Calculated properties

| Compound | Symmetry | Case | Functional | Remark | E_form [eV] |
|---|---|---|---|---|---|
| CuAu-I ordered InGaAs2 | #115 | neutral vacant arsenic site, supercell size: 32 atoms, reference: pure elements | revPBE | doubtful: it includes the strain energy of another functional's geometry | 2.05 |
| In3GaSe4 | P3m1 | neutral In vacancy (site 2 of 3), 32-atom cell, from the pure elements | rev-vdW-DF2 | doubtful | 2.17 |
| CoNiSi4 | #166 | neutral cobalt antisite on the nickel site, supercell size: 48 atoms, reference: pure elements | PBE | - | -0.41 |
| cubic spinel Ge2SiN4 | - | neutral silicon antisite on the germanium site, supercell size: 28 atoms, reference: pure elements | PBEsol | - | -2.31 |
| V2SeTe3 | #156 | neutral selenium antisite on the tellurium site (site 2 of 3), supercell size: 24 atoms, reference: pure elements | PBE+D3(BJ) | - | -0.64 |
| HfZrPtS6 | - | neutral S-on-Pt antisite in a sheet, 36-atom cell, from the pure elements | vdW-DF2 | doubtful: it includes the strain energy of another functional's geometry | 1.96 |
| LiNiAl2 | Fm-3m | neutral Li vacancy, 32-atom cell, from the pure elements | SevenNet-0 (machine-learned potential) | - | 0.27 |
| SrSiO3 | Pm-3m | neutral Sr vacancy, 40-atom cell, from the pure elements | PBEsol+D3(BJ) | doubtful: it includes the strain energy of another functional's geometry | 9.18 |
| BiSb3STe5 | #8 | neutral vacant tellurium site (site 1 of 5), supercell size: 30 atoms, reference: pure elements | PBE+D3 | doubtful: it includes the strain energy of another functional's geometry | 1.44 |
| SbSeI | #62 | neutral fluorine in an interstitial position, supercell size: 24 atoms, reference: pure elements | PBE+D3(BJ) | - | -1.43 |
| WMoS3Se | #156 | neutral vacant molybdenum site, supercell size: 24 atoms, reference: pure elements | PET-OMat-S+D3(BJ) (machine-learned potential) | - | 5.53 |
| HfTaC2 | #123 | neutral vacant carbon site (next to 2 Hf and 4 Ta), supercell size: 32 atoms, reference: pure elements | PBEsol | - | 0.77 |
| HfZrSi2O8 | #119 | neutral vacant oxygen site (site 2 of 2), supercell size: 36 atoms, reference: pure elements | LDA | doubtful | 6.29 |
| Ge2STe | Cm | neutral Te vacancy, 36-atom cell, from the pure elements | r2SCAN | doubtful: it includes the strain energy of another functional's geometry | 2.10 |
| Ti2CN | R-3m | neutral C vacancy, 28-atom cell, from the pure elements | PBEsol | - | 0.80 |
| Mg3Zn5O8 | #8 | neutral magnesium antisite on the zinc site (site 2 of 4), supercell size: 32 atoms, reference: pure elements | r2SCAN+D3(BJ)-ATM | doubtful: it includes the strain energy of another functional's geometry | -2.51 |
| TaWS2Se2 | #156 | neutral vacant tantalum site, supercell size: 24 atoms, reference: pure elements | rev-vdW-DF2 | - | 4.06 |
| Ga3Al3N5P | P3m1 | neutral N vacancy (site 5 of 5), 36-atom cell, from the pure elements | PBEsol | - | 3.38 |
| CdHgSe2 | #156 | neutral cadmium antisite on the mercury site, supercell size: 36 atoms, reference: pure elements | PBE+D4 | doubtful: it includes the strain energy of another functional's geometry | -0.79 |
| ScHf3Al12 | #99 | neutral scandium antisite on the hafnium site (site 2 of 3), supercell size: 32 atoms, reference: pure elements | PBE | - | -0.20 |
| Sc2Ga2SiO8 | #12 | neutral gallium antisite on the scandium site, supercell size: 39 atoms, reference: pure elements | PBE | doubtful: it includes the strain energy of another functional's geometry | 3.90 |
| laitakarite (Bi4Se3) | - | neutral carbon in an interstitial position, supercell size: 28 atoms, chemical potential limit: Se-rich | PBE+D3(BJ) | - | 3.94 |
| Pt2SSe2Te | #156 | neutral sulfur antisite on the selenium site (site 1 of 2), supercell size: 24 atoms, reference: pure elements | optB88-vdW | doubtful: it includes the strain energy of another functional's geometry | -0.28 |
| marcasite FeS2 | #58 | neutral hydrogen in an interstitial position, supercell size: 24 atoms, chemical potential limit: S-rich | PBE | - | 1.89 |